| Crystal | Symmetry | Case | Theory | Remark | Work function Φ [eV] |
|---|---|---|---|---|---|
| Heusler MnRh2Al (110) | - | film thickness 4.2 Å | optB86b-vdW | - | 4.86 |
| Ba3O (110) | Cmme | film thickness 9.0 Å | TM | - | 2.16 |
| FeRh2In (110) | Fm-3m | film thickness 4.4 Å | r²SCAN+rVV10 | - | 4.62 |
| ZrVTe4 | P2/m | free-standing 2D crystal, number of layers: 1 | r²SCAN+D3(BJ) | - | 5.20 |
| PtAl | - | film, in (110) orientation,, ~9 Å thick, outermost Al replaced by Ga | LDA | - | 4.97 |
| YCu4 (001) | I4/mmm | film thickness 6.7 Å | LDA | - | 3.84 |
| Sc3Ga4Ge2 (10-10) | P-62m | film thickness 5.9 Å | r2SCAN | - | 3.50 |
| MoIr8 (100) | I4/mmm | film thickness 12.2 Å | HSE06 | - | 4.64 |
| TaCo2Ni | I-4m2 | (100) surface, 5.4 Å film | HSE06 | doubtful: the cells may be in different spin or electronic states, so their differences needn't come from the stated change | 4.29 |
| Mg3PdAu (001) | Cmcm | film thickness 9.4 Å | TM | - | 4.13 |
| In6Ga2Bi (110) | C2/m | film thickness 8.5 Å | HSE06 | - | 3.73 |
| AgCu7 (100) | I4/mmm | film thickness 5.5 Å | r2SCAN | - | 4.55 |
| Zr5Mo (110) | P4/mmm | film thickness 4.7 Å | r²SCAN+SOC | - | 4.00 |
| InAu2SbBi2 (11-20) | R3m | film thickness 9.4 Å | LDA | - | 4.53 |
| Ti2NiAl (100) | I4/mmm | film thickness 8.2 Å | optPBE-vdW | - | 4.26 |
| Co2Ga2Ge (10-10) | P-3m1 | film thickness 3.4 Å | PBEsol | - | 4.57 |